Simulation summary

Formula; Space group; System; Functional; Remark; Result
Ti5N6; P3; interstitial H; revTPSS; -; "interstitial hydrogen binding energy 1.14 eV; ΔV on adding one H atom -0.9 Å³; change in total magnetization of the cell upon insertion of one H atom 0.00 μB"
Zr4NbMo12SbO48; P31m; -; r2SCAN+rVV10; -; magnetic moment per atom 0.0 μ_B/atom
(10-12) PbGe5O12 surface; P-31m; -; DFT-r2SCAN; about 0.3 eV less on a face of like energy; "ionisation energy I at the semilocal level 8.26 eV; E_vac − E_CBM (semilocal DFT) 7.23 eV"
Al5Ge; Cmmm; (110) surface; DFT-r2SCAN; -; workfunction 4.4 eV